r2SCAN+rVV10 run on Tl2RbBO3 (P213) finished: net magnetic moment = 0.0 μB per atom